| compound | symmetry | functional | remark | ΔE_f [eV per atom] |
|---|---|---|---|---|
| Sn2Si5 | C2/m | r²SCAN-L | doubtful: it includes the strain energy of another functional's geometry | 0.12 |
| Nb4Co3Rh | Fmm2 | SevenNet-l3i5 (machine-learned potential) | - | -0.15 |
| Sc5CuZn4 | P4/mmm | optPBE-vdW | doubtful: it includes the strain energy of another functional's geometry | -0.37 |
| KSn2Se2S2 | P1 | DFT-HSE06 | - | -0.68 |
| BaMgCu | P4/nmm | OFR2 | doubtful: it includes the strain energy of another functional's geometry | -0.02 |
| Co5Ag3 | Imm2 | optPBE-vdW | doubtful: it includes the strain energy of another functional's geometry | 0.42 |
| ZrIr2Cu | P4/mmm | SevenNet-0 (machine-learned potential) | - | -0.49 |
| BiSbOS2 | Cm | WC | - | -0.71 |